Compound  Space group  Theory  Result
Ti2MnPt  P4/mmm, #123  r²SCAN  magnetisation 0.17 T; spin polarisation at Fermi level -28 %
Sr2YPtO6  Fm-3m  r²SCAN  magnetisation 0.083 T; spin polarisation at Fermi level -74 %
ordered PdBr2.5Cl0.5  Amm2, #38  r2SCAN+rVV10  magnetisation 0.11 T; spin polarisation at Fermi level 99 %
KNpF6  P-31c, #163  r²SCAN  magnetisation 0.15 T
Cs2CuU3O12  R-3m  r²SCAN  magnetisation 0.059 T; spin polarisation at Fermi level 38 %
ScTi2W  P4/mmm, #123  r²SCAN  magnetisation 0.24 T; spin polarisation at Fermi level 40 %
Ag4Cu2F9  C2/c, #15  r2SCAN+U  magnetisation 0.17 T; spin polarisation at Fermi level -100 %
MnCo5  Cmmm, #65  r²SCAN  magnetisation 2.15 T; spin polarisation at Fermi level -55 %